Simulation summary

Calculations on Ca1 O6 W1 Zr1 (P312, #149) with DFT-PBEsol (remark: doubtful) yield a hole effective mass m_h* harmonically averaged over directions of 3.947 m₀.

With DFT-PBEsol, we obtain for ordered Mg0.5Cd0.5CN2 (R-3m, #166) (cell parameters taken from MgZnC2N4) a hole effective mass m_h* harmonically averaged over directions of 1.032 m₀, an elastic stiffness coefficient c11 of 183.1 GPa, an elastic stiffness coefficient c12 of 104.5 GPa, an elastic stiffness coefficient c13 of 150.1 GPa and an elastic stiffness coefficient c33 of 442.4 GPa.

Calculations on C2H6Se6 (P2_1/c, #14) with rVV10 yield a hole effective mass m_h* harmonically averaged over directions of 1.720 m₀.

With N12, we obtain for ordered K0.25Rb0.75LiTe (I4mm, #107) (remark: doubtful) a hole effective mass m_h* harmonically averaged over directions of 0.822 m₀.

With rVV10, we obtain for C18H4Cl4As4S4 (P-1) (-1.5% uniaxial strain along [001]) (remark: doubtful) a hole effective mass m_h* harmonically averaged over directions of 2.436 m₀.

With AM05, we obtain for Bi1 F1 Pb1 Se2 (P4/nmm, #129) a hole effective mass m_h* harmonically averaged over directions of 0.409 m₀.

Calculations on F6 Hf1 Li1 Rb1 (P312, #149) with vdW-DF-C09 (remark: doubtful) yield a hole effective mass m_h* harmonically averaged over directions of 5.321 m₀.

Calculations on Mg1 N2 Ti1 (P3m1, #156) with DFT-PBEsol (remark: doubtful) yield a hole effective mass m_h* harmonically averaged over directions of 0.493 m₀.

Calculations on As4GeS8 (F-43m) (at 4.5 GPa) with DFT-r2SCAN yield a hole effective mass m_h* harmonically averaged over directions of 0.592 m₀ and an optical transition energy (median) of 3.924 eV.

With vdW-DF3-opt1, we obtain for As4 Ca1 (P2_1/c, #14) a hole effective mass m_h* harmonically averaged over directions of 0.587 m₀.

Calculations on Li10 O9 Zn4 (P4_2/nmc, #137) (under biaxial strain of +1.5% in the (001) plane) with DFT-PBEsol yield a hole effective mass m_h* harmonically averaged over directions of 1.665 m₀, a strain energy per atom of 2.433 meV atom⁻¹ and an average in-plane stress (tensile positive) of 2.724 GPa.

With DFT-PBEsol, we obtain for Na6Si2O7 (P2/c) (remark: doubtful) a hole effective mass m_h* harmonically averaged over directions of 6.615 m₀.

With optPBE-vdW, we obtain for C1 N1 Na1 (Cc, #9) (0.5 GPa) (remark: doubtful) a hole effective mass m_h* harmonically averaged over directions of 3.107 m₀.

With SCAN+rVV10, we obtain for Pb6 S1 Se1 Te4 (Cm, #8) a hole effective mass m_h* harmonically averaged over directions of 0.177 m₀.

With DFT (LDA), we obtain for B1 Se1 (R-3m, #166) (2 GPa) a hole effective mass m_h* harmonically averaged over directions of 0.513 m₀.

With PBEsol+D3(BJ), we obtain for Be1 Cd1 Ge1 O4 (I-4, #82) a hole effective mass m_h* harmonically averaged over directions of 2.001 m₀.

With rVV10, we obtain for C6H12N2O8 (P-1, #2) (6 GPa) (remark: doubtful) a hole effective mass m_h* harmonically averaged over directions of 2.837 m₀.

With DFT-PBEsol, we obtain for ordered RbMg0.5Cd0.5F3 (Fm-3m, #225) (under biaxial strain of +2% in the (001) plane) (remark: doubtful: two programs disagree under PBEsol) a hole effective mass m_h* harmonically averaged over directions of 7.422 m₀.

Calculations on Ba1 H4 O4 P2 (Ccce, #68) with rev-vdW-DF2 yield a hole effective mass m_h* harmonically averaged over directions of 1.508 m₀.

With r2SCAN+D3(BJ), we obtain for SbAs3Se6 (P21/m) a hole effective mass m_h* harmonically averaged over directions of 0.503 m₀.

Calculations on ordered Ba0.2Sr0.8O (C2/m, #12) with DFT-r2SCAN (remark: doubtful) yield a hole effective mass m_h* harmonically averaged over directions of 1.487 m₀.

With rev-vdW-DF2, we obtain for C1 F5 N1 S2 (P-1, #2) (under biaxial strain of -1% in the (100) plane) (remark: doubtful) a hole effective mass m_h* harmonically averaged over directions of 5.465 m₀.

With MS0, we obtain for Ba2 Ca1 F2 Se2 (P-4m2, #115) (remark: doubtful) a hole effective mass m_h* harmonically averaged over directions of 1.213 m₀.

With DFT-PBEsol, we obtain for Ca1 K1 O4 P1 (P2_1/c, #14) (remark: doubtful) a hole effective mass m_h* harmonically averaged over directions of 6.174 m₀.